Calculated properties

*N2H4 + *Br → *NH2NH + *HBr on W(110)
functional: RPBE//rev-vdW-DF2
remark: not checked against measurements
reaction energy (each species adsorbed separately): 1.12 eV

F⁻ pathway for Si–O cleavage of the SiO_xN_y model cluster Si(NH2)2(OH)-OSiH3 in water, 3 additional explicit water molecules, 1 M etchant, associative mechanism
functional: ωB97M-V/SMD//B3LYP-D4
remark: this method missed its lab check
Gibbs energy of the reactant complex relative to the separated reactants (25 °C): 26.1 kJ/mol
Gibbs energy of the first transition state relative to the separated reactants (Si-F forms, 25 °C): 56.4 kJ/mol
Gibbs energy of the intermediate relative to the separated reactants (adduct, 25 °C): 29.3 kJ/mol
Gibbs energy of the second transition state relative to the separated reactants (Si-O breaks, 25 °C): 67.7 kJ/mol
Gibbs energy of the product complex relative to the separated reactants (25 °C): 15.4 kJ/mol

palladium triphosphide (space group Im-3), r2SCAN-relaxed structure
functional: r²SCAN + Boltzmann transport with a constant mean free path
remark: this method missed its lab check
ordinary weak-field Hall coefficient at 295 K (negative if electron-like): 4.30 ×10⁻¹⁰ m³/C

loss of one Cl atom from adsorbed Al(C2H5)Cl2 to the surface, forming Al(C2H5)Cl* and Cl*, on Al-terminated CuAl2(001) (θ phase)
functional: harmonic transition-state theory on r²SCAN+rVV10//rev-vdW-DF2
remark: the same calculation in rev-vdW-DF2 missed its lab check on barriers
log10 of the forward rate constant in s⁻¹ (200 °C): 8.4
log10 of the forward rate constant in s⁻¹ (300 °C): 9.2
log10 of the forward rate constant in s⁻¹ (400 °C): 9.8
log10 of the backward rate constant in s⁻¹ (300 °C, per site at unit coverages): 10.8
log10 of the reaction probability per collision from the gas (300 °C): 0.0